Simulation summary

Task: estimate the rev-vdW-DF2 result for the band of the umbrella of GeH3 bonded to Ge (one mode per cell) at the reacting site before the step GeH3* → GeH* + H2(g) (at the two atoms of one dimer (Ge-GeH3 and Ge-H)) on (2×1) Ge(001) with H termination everywhere else (cell area 2.6 nm²) (remark: not checked against measurements).
Answer: infrared intensity (per cell, field normal to the surface) 110 km/mol

Q: What does DFT (PBEsol) give for the band of the Hf-C stretch of CH bonded to two C and Hf (mixed with the skeletal bend at CH bonded to two C and Hf; 2 modes per cell) at the reacting site after the step O-H* + HfCp2Me2 → O-Hf(C5H5)2Me* + CH4 on (101) surface of α-cristobalite SiO2 with 4.9 Q³ silanols/nm² (cell area 1.6 nm²) (remark: not checked against measurements; the product may have lower forms; less sure, as it couples to atoms that were held; rough, from few k-points)?
A: The infrared intensity (per cell, summed over both in-plane directions) is 7.5 km/mol.

Q: What does B3LYP-D4/C-PCM give for the third transition state in the aqueous cleavage of the Si-Si bond of SiH2-SiH2 in the ring SiH2(SiH2)5 (a cluster model of amorphous silicon) by HF2⁻ (3 further explicit waters, etchant at 1 mol/L, associative path; at this point: 2 H transfers)?
A: The Si-Si distance (bond to the leaving group) is 3.501 Å and the magnitude of the imaginary frequency is 975 cm-1.

Task: estimate the rev-vdW-DF2 result for RhCl(PF3)2(a) → Rh(PF3)2(a) + Cl(a) on the Rh(211) surface with a preadsorbed aluminum density of 5.6 atoms/nm² (surface cell area 1.78 nm²) (remark: this method missed its lab check on clean surfaces' barriers).
Answer: energy of the transition state relative to the gas-phase reactant -3.87 eV

Q: What does HSE06 hybrid DFT give for an interfacial N dangling bond backed by three Ga, with F added, in Si3N4 on the polar faces of GaN (1.0 Å into the GaN from its (000-1) nitrogen-face interface with Si3N4 (interface 2)) (remark: one site in one model; the site was built around H, so may be tight; a lower structure may be missing; the passivant doesn't stay bonded at the defect; the defect moves or rebonds away from this site; its depth differs with its charge; not checked against measurements)?
A: The binding energy (positive if bound) relative to a free F atom (charge -1 before and after) is 2.99 eV, the binding energy (positive if bound) relative to a free F atom (Fermi level at mid-gap of GaN) is 3.01 eV and the binding energy (positive if bound) relative to a free F atom (Fermi level at the CBM of GaN) is 4.62 eV.

Task: estimate the r2SCAN+rVV10 result for the reaction NH2* → NH* + H* (ligand's decomposition on a metal; following NH3 → NH2* + H) on unpassivated W(110) surface (1.13 nm² surface cell) (remark: not checked against measurements).
Answer: activation barrier 0.52 eV and reverse barrier 1.60 eV

Task: estimate the rev-vdW-DF2 result for H2O2(ad) → 2 OH(ad) on Ir(111) (CO precoverage: 7.8 nm⁻²) (surface cell area 1.03 nm²) (remark: this method missed its lab check on clean surfaces' barriers; the layer rearranges into a higher form than its reference, and a lower one may exist).
Answer: activation barrier from the adsorbed reactant 0.07 eV and reverse activation barrier from the separately adsorbed products 2.23 eV

Task: estimate the harmonic transition-state theory on r2SCAN+rVV10//rev-vdW-DF2 result for the reaction AlH3(N(CH3)3)* → AlH3* + N(CH3)3* on Al-terminated Al3Ti(110) precovered with 7.1 CH3 per nm² (surface cell area 1.4 nm²) (remark: the same calculation in rev-vdW-DF2 missed its lab check on clean surfaces' barriers; an adsorbed state may be short-lived; the layer has a lower arrangement that the search missed; the search may have missed a lower arrangement of the layer; the layer is metastable; may be too fast, as any rise to the separated fragments isn't counted).
Answer: log10 of the forward rate constant in s⁻¹ (200 °C) 10.3, log10 of the forward rate constant in s⁻¹ (300 °C) 10.9 and log10 of the forward rate constant in s⁻¹ (400 °C) 11.3

Q: What does ωB97X-D3(BJ) give for the homogeneous gas-phase step Cu(Me-amd) + H ⟶ Cu(CH3NC(CH3)NCH2) + H2, with Me-amd = N,N'-dimethylacetamidinate (Me-amd: N,N'-dimethylacetamidinate)?
A: The C-H distance (reacting bond in the first reactant) is 1.10 Å, the C-H Mayer bond order (reacting bond in the first reactant) is 0.97, the Hirshfeld charge on the Cu in the first reactant is 0.38 e and the Hirshfeld charge on the C at the reaction site in the first reactant is -0.08 e.

Q: What does HISS give for a P(Si) center in ZrSiO4 (space group I4_1/amd, #141) (total magnetic moment 1 μB for q = -2 and 0 μB for q = -3, metastable configuration at q = -3) (remark: one charge is never the lowest (negative U); a lower electronic state was found; such values missed their lab check)?
A: The vertical photoionization energy (electron release from charge -3) is 1.83 eV and the vertical emission energy if radiative (hole capture at charge -3) is 5.59 eV.

Q: What does r2SCAN meta-GGA give for the (V(In)–Zn(In)) defect complex in bixbyite In2O3 (6-fold O-coordinated In site (mean distance 2.18 Å) and 6-fold O-coordinated In site (mean distance 2.19 Å), total magnetic moment 3 μB for q = +1 and 2 μB for q = 0) (remark: the same atoms are lower as another defect; the spin is unsure; from an extrapolated curve; such barriers missed their lab check, and real ones can be far lower)?
A: The classical capture barrier from the configuration-coordinate curves (electron capture at charge +1) is 0.76 eV.

Task: estimate the HSE06 (relaxed in HSE06) + transition-state theory with r2SCAN prefactors result for interstitial hydrogen in amorphous indium silicon oxide (In:Si = 5:1) (sample #6, 155 atoms) (remark: a learned potential made the glass; the activation energy is too high, to judge by measurements on In-Ga-Zn oxides).
Answer: log10 of the defect's diffusivity in cm²/s (charge +1, at 100 °C) -22.7, log10 of the defect's diffusivity in cm²/s (charge +1, at 200 °C) -18.2, log10 of the defect's diffusivity in cm²/s (charge +1, at 300 °C) -15.3 and log10 of the defect's diffusivity in cm²/s (charge +1, at 400 °C) -13.2

Task: estimate the r2SCAN meta-GGA result for an In atom (bonded to 6 O; 3.84 Å from the defect) at an O vacancy (charge +2; the missing O was bonded to 1 In, 1 Ga and 1 Zn; nearest metals In at 2.3 Å, Zn at 2.7 Å, Zn at 2.7 Å, Ga at 3.2 Å and Ga at 3.4 Å) in In-Ga-Zn oxide (amorphous, 4:2:3 metal atomic ratio) (remark: such values missed their lab check, which had only other elements; a learned potential made the glass; includes a lasting rearrangement of the glass).
Answer: quadrupole coupling C_Q of ¹¹⁵In -246 MHz and field-gradient asymmetry η 0.21

Task: estimate the r2SCAN meta-GGA result for a Ga atom (bonded to 4 O at 1.80 to 1.93 Å) in In-Ga-Zn oxide (amorphous, 2:3:1 metal atomic ratio) (quenched sample no. 6, free of defects) (remark: such values missed their lab check; a learned potential made the glass).
Answer: quadrupole coupling C_Q of ⁷¹Ga 29.0 MHz and field-gradient asymmetry η 0.48

Task: estimate the optB88-vdW//rev-vdW-DF2 result for H2 on the Si-terminated PtSi(011) surface (axes b < a < c) with a precoverage of 12.7 Pt per nm² (surface cell area 1.58 nm²) (remark: the same calculation in rev-vdW-DF2 missed its lab check on clean surfaces; the surface itself rearranges; the layer rearranges into a lower form than its reference; it may split as it lands; the layer is metastable).
Answer: adsorption energy (negative if bound) -0.05 eV

Q: What does HSE06 hybrid DFT give for a C(O) center in cubic TiSrO3 (chemical potentials referenced to the elemental phases) (remark: an unsure finite-size correction; not checked against measurements)?
A: The formation energy with Fermi level in mid gap is 1.66 eV, the most stable charge with Fermi level in mid gap is 6 e and the formation energy with Fermi level at valence band top (charge +6) is -8.34 eV.

Task: estimate the HSE06 hybrid DFT result for an Ir(Zr) center in monoclinic ZrO2 (space group P2_1/c, #14) (charge -2, spin 1/2, about C1 symmetry, nucleus: Zr with 7 O at 2.05 to 2.34 Å, 3.63 Å from the atom with the most spin) (remark: hardly checked against measurements for such a metal; this charge is never the stable one; the isotropic part is numerically unsure by about 3 MHz; the isotropic part lacks core polarization).
Answer: principal ⁹¹Zr hyperfine value (smallest in size) -9.93 MHz, principal ⁹¹Zr hyperfine value (middle in size) -10.1 MHz and principal ⁹¹Zr hyperfine value (largest in size) -14.2 MHz

Q: What does r2SCAN meta-GGA give for an O atom (bonded to 3 In and 1 Zn; 3.54 Å from the defect) at interstitial H (charge +1; as a hydroxyl; nearest metals In at 2.5 Å, Ga at 2.5 Å, In at 2.6 Å, In at 2.7 Å and Zn at 2.8 Å) in In-Ga-Zn oxide (amorphous, 3:1:2 metal atomic ratio) (remark: such values missed their lab check; a learned potential made the glass)?
A: The quadrupole coupling C_Q of ¹⁷O is -2.58 MHz and the field-gradient asymmetry η is 0.67.

Task: estimate the HSE06 hybrid DFT result for the (N(O)–N(O)) defect complex in cubic Y2O3 (charge +2, spin 1, about C2 symmetry, nucleus: O with 4 Y at 2.22 to 2.35 Å, 3.03 Å from the atom with the most spin, mean of 2 alike).
Answer: principal ¹⁷O hyperfine value (smallest in size) 0.38 MHz, principal ¹⁷O hyperfine value (middle in size) 0.78 MHz, principal ¹⁷O hyperfine value (largest in size) 0.88 MHz and core-polarization part of the isotropic ¹⁷O hyperfine coupling -0.15 MHz

Task: estimate the transition-state theory with Eckart tunneling on ωB97M-V//ωB97X-D3(BJ) result for the gas-phase silylation Ru(Me-amd)2(CO)2 + SiH2Cl2 → Ru(Me-amd)(SiHCl2)(CO)2 + HMe-amd (HMe-amd: N,N'-dimethylacetamidine, Me-amd: N,N'-dimethylacetamidinate) (remark: not checked against measurements; part of the path wasn't followed, so the barrier may be higher).
Answer: log10 of the rate constant in cm³ molecule⁻¹ s⁻¹ (100 °C, high-pressure limit) -23.8, log10 of the rate constant in cm³ molecule⁻¹ s⁻¹ (200 °C, high-pressure limit) -22.3, log10 of the rate constant in cm³ molecule⁻¹ s⁻¹ (300 °C, high-pressure limit) -21.2 and log10 of the rate constant in cm³ molecule⁻¹ s⁻¹ (400 °C, high-pressure limit) -20.4

Q: What does HSE06 hybrid DFT give for the (Zr(Al)–Zr(Al)) defect complex in sapphire (Al2O3) (ground-state structure at each charge state q) (remark: the supercell may bias an open shell's anisotropy; not checked against measurements)?
A: The lowest principal value of the elastic dipole (positive if it expands the crystal) (charge +1, Fermi level at the valence band top) is 32.9 eV, the middle principal value of the elastic dipole (positive if it expands the crystal) (charge +1, Fermi level at the valence band top) is 36.8 eV and the highest principal value of the elastic dipole (positive if it expands the crystal) (charge +1, Fermi level at the valence band top) is 36.8 eV.

Q: What does DD-RSH-CAM give for a K(Be) center in wurtzite BeO (space group P6_3mc, #186)?
A: The distance from the K atom to its nearest neighbour, O (charge +2) is 2.11 Å, the displacement of the K atom from the lattice site (charge +2) is 0.17 Å, the distance from the K atom to its nearest neighbour, O (charge +1) is 2.10 Å, the displacement of the K atom from the lattice site (charge +1) is 0.17 Å, the distance from the K atom to its nearest neighbour, O (charge 0) is 2.07 Å and the displacement of the K atom from the lattice site (charge 0) is 0.18 Å.

Q: What does PBEsol on HSE06 geometries give for a Bi(Si) center in Si2N2O (space group Cmc2_1, #36) (charge 0, spin 1/2, about C1 symmetry, nucleus: N with 2 Si at 1.68 Å and 1 Bi at 2.11 Å, 3.95 Å from the atom with the most spin)?
A: The isotropic ¹⁴N hyperfine coupling a is 35.9 MHz, the axial ¹⁴N hyperfine coupling b (A∥ = a + 2b) is 11.3 MHz, the quadrupole coupling eQVzz/h of ¹⁴N is -2.35 MHz and the net spin on the atom (in its Voronoi cell) is 0.215 electrons.

Task: estimate the r2SCAN meta-GGA result for Be-doped Ge (Fd-3m, 3.12 at.% substitutional Be, 1.4×10²¹ cm⁻³) (neutral dopants in a periodic supercell, undoped r2SCAN lattice parameters, without SOC, CBM taken at L) (remark: not checked against measurements).
Answer: Fermi level below the valence band edge (undoped host with as many holes in jellium) 0.723 eV